Simulation summary

TiO₂(101) (anatase, clean surface), surface Ti atom (bonded to 5 O, and to Cl of the adsorbate; 0.7 Å below the adsorbate-free surface's top heavy atom) beside reacted SiH2Cl2 (split into ClH2Si (on O and Ti) and Cl (on Ti)), 0.86 nm⁻² coverage by r2SCAN+rVV10 (remark: other products may be lower) -> minimum Ti–O bond length 1.90 angstrom, longest Ti-O bond distance 2.11 angstrom, substrate–adsorbate bond distance d(Ti–Cl) 2.32 angstrom